DFT results

formula  symmetry  method  remark  energy of mixing from ZrPt8 and ZrPd8 in the I4/mmm structure [meV/atom]
Pd4 Pt4 Zr1  No. 8  mBEEF  doubtful: it includes the strain energy of another functional's geometry  -21.91